Simulation summary

| compound | theory | remark | standard deviation among sites of the filled Kohn-Sham defect level, charge state 0 [eV] |
|---|---|---|---|
| V_O in amorphous In-Sc-O (In:Sc = 5:1 at. ratio) | HSE06 (relaxed in HSE06) | a learned potential made the glass; probably too shallow; leaves out levels buried in the valence band | 0.20 |